Calculated properties

the reaction CHCH(O)CHC* + O* → CCHCH(C)O* + OH* on Ir(111) / rev-vdW-DF2 (remark: this method missed its lab check; a much lower path may exist) / E_TS − E_IS, with the reactants adsorbed separately as the initial state: 1.52 eV
*CH3CC + *O → *CH2CC + *OH on Mo(110) / optB88-vdW//rev-vdW-DF2 (remark: the same calculation in rev-vdW-DF2 missed its lab check) / E_TS − E_IS, with the reactants adsorbed separately as the initial state: 1.81 eV
the reaction AlF* + H* → Al* + HF* on Al-terminated Al3Ti(110) / RPBE//rev-vdW-DF2 (remark: a lower path, on which other bonds change too, may exist) / E_TS − E_IS, with the reactants adsorbed separately as the initial state: 2.01 eV
reaction Zr(N(CH3)2)* + H* → Zr* + HN(CH3)2* on Si-terminated ZrSi2(021) (axes c < a < b) / optB88-vdW//rev-vdW-DF2 (remark: the same calculation in rev-vdW-DF2 missed its lab check) / E_TS − E_IS, with the reactants adsorbed separately as the initial state: 2.25 eV
the reaction Ti(CH3)2Cl2* + H* → Ti(CH3)Cl2* + CH4* on Al-terminated γ-TiAl(110) / RPBE//rev-vdW-DF2 / E_TS − E_IS, with the reactants adsorbed separately as the initial state: 1.45 eV
elementary step CH3CH2OH* + iPr-amd* → CH3CH2O* + HiPr-amd* over Cu(111), HiPr-amd: N,N'-diisopropylacetamidine, iPr-amd: N,N'-diisopropylacetamidinate / RPBE//rev-vdW-DF2 / E_TS − E_IS, with the reactants adsorbed separately as the initial state: 0.57 eV
reaction Ru(cymene)(chd)* + O* → Ru(cyclo[CH2CHCHCHCHCH])(cymene)* + OH* on Ru(0001), chd: 1,3-cyclohexadiene, cymene: p-cymene / rev-vdW-DF2 (remark: this method missed its lab check) / E_TS − E_IS, with the reactants adsorbed separately as the initial state: 1.85 eV
conversion of adsorbed NiCl2 and adsorbed SiCl3 into adsorbed NiCl and adsorbed SiCl4 on Si-terminated NiSi2(111) / RPBE//rev-vdW-DF2 (remark: a lower minimum lies just before the saddle; only an estimate, as no saddle converged; further bonds break past the saddle) / E_TS − E_IS, with the reactants adsorbed separately as the initial state: 0.82 eV
the reaction WO2Cl2* + Al* → WO2Cl* + AlCl* on W(110) / optB88-vdW//rev-vdW-DF2 (remark: the same calculation in rev-vdW-DF2 missed its lab check; a pose with a barely broken bond is lower; the barrier may be too low, as DFT didn't follow the whole path) / E_TS − E_IS, with the reactants adsorbed separately as the initial state: 0.24 eV
NH3(ad) + Cl(ad) → NH2(ad) + HCl(ad) on RhSi(011) (MnP prototype, Si termination, b < a < c) / optB88-vdW//rev-vdW-DF2 (remark: the same calculation in rev-vdW-DF2 missed its lab check; a lower minimum lies just before the saddle) / E_TS − E_IS, with the reactants adsorbed separately as the initial state: 1.26 eV
conversion of adsorbed MoCl5 and adsorbed SiH3 into adsorbed MoCl4 and adsorbed SiH3Cl on Si-terminated Mo3Si(110) / r2SCAN+rVV10//rev-vdW-DF2 (remark: the same calculation in rev-vdW-DF2 missed its lab check; close to its periodic image, so may depend on the cell's size) / E_TS − E_IS, with the reactants adsorbed separately as the initial state: 1.22 eV
reaction TiBr* + H* → Ti* + HBr* on Si-terminated C49-TiSi2(021) (axes a < c < b) / r2SCAN+rVV10//rev-vdW-DF2 (remark: the same calculation in rev-vdW-DF2 missed its lab check; only an estimate, as no saddle converged) / E_TS − E_IS, with the reactants adsorbed separately as the initial state: 2.63 eV
reaction Pt(CH3)2(cod)* + H* → Pt(CH3)(cod)* + CH4* on Si-terminated PtSi(011) (axes b < a < c), cod: 1,5-cyclooctadiene / optB88-vdW//rev-vdW-DF2 (remark: the same calculation in rev-vdW-DF2 missed its lab check) / E_TS − E_IS, with the reactants adsorbed separately as the initial state: 0.90 eV
conversion of adsorbed MoO2Cl2 and adsorbed SiCl3 into adsorbed MoO2Cl and adsorbed SiCl4 on Si-terminated tetragonal MoSi2(112) / r2SCAN+rVV10//rev-vdW-DF2 (remark: the same calculation in rev-vdW-DF2 missed its lab check; further bonds break past the saddle) / E_TS − E_IS, with the reactants adsorbed separately as the initial state: 1.51 eV
the reaction RhCp(CO)2* + H* → Rh(CO)2* + CpH* on Rh(211) / optB88-vdW//rev-vdW-DF2 (remark: the same calculation in rev-vdW-DF2 missed its lab check; a bond is so stretched that an adsorbate may be little more than its pieces; the saddle is only one stage's, and another may be higher; DFT didn't follow the whole path) / E_TS − E_IS, with the reactants adsorbed separately as the initial state: 0.89 eV
RhCl(PF3)2 + Al → Rh(PF3)2 + AlCl (all species adsorbed on Al/Rh-terminated RhAl(110)) / r2SCAN+rVV10//rev-vdW-DF2 (remark: the same calculation in rev-vdW-DF2 missed its lab check) / E_TS − E_IS, with the reactants adsorbed separately as the initial state: 0.24 eV
the reaction Ti(NH)F4* + H* → Ti(NH)F3* + HF* on N/Ti-terminated TiN(100) / optB88-vdW//rev-vdW-DF2 (remark: the same calculation in rev-vdW-DF2 missed its lab check; a reactant or product has no intact minimum) / E_TS − E_IS, with the reactants adsorbed separately as the initial state: 1.49 eV
reaction Ni(dmap)* + O* → Ni(CH3N(CH3)CH2C(CH3)O)* + OH* on Ni(111), dmap: 1-dimethylamino-2-propoxide / r2SCAN+rVV10//rev-vdW-DF2 (remark: the same calculation in rev-vdW-DF2 missed its lab check) / E_TS − E_IS, with the reactants adsorbed separately as the initial state: 1.11 eV
*CH3N(C)CHCN(CH2)CH3 + *O → *CH3N(C)CHCN(CH)CH3 + *OH on Co(0001) / rev-vdW-DF2 (remark: this method missed its lab check) / E_TS − E_IS, with the reactants adsorbed separately as the initial state: 1.04 eV
the reaction IrF5* + AlH3F* → IrHF5* + AlH2F* on Al/Ir-terminated IrAl(110) / RPBE//rev-vdW-DF2 (remark: only an estimate, as no saddle converged) / E_TS − E_IS, with the reactants adsorbed separately as the initial state: 1.14 eV
conversion of adsorbed AlH(CH3)2Cl and adsorbed RuCl3 into adsorbed Al(CH3)2Cl and adsorbed RuHCl3 on Al-terminated RuAl(100) / optB88-vdW//rev-vdW-DF2 (remark: the same calculation in rev-vdW-DF2 missed its lab check; a bond is so stretched that an adsorbate may be little more than its pieces; the barrier may be far too high, as the path may not begin at the reactant's lowest pose) / E_TS − E_IS, with the reactants adsorbed separately as the initial state: 0.86 eV
the reaction Sc(C2H5)I2* + H* → ScI2* + C2H6* on Al/Sc-terminated Al3Sc(111) / optB88-vdW//rev-vdW-DF2 (remark: the same calculation in rev-vdW-DF2 missed its lab check; the saddle is only one stage's, and another may be higher; DFT didn't follow the whole path) / E_TS − E_IS, with the reactants adsorbed separately as the initial state: 0.80 eV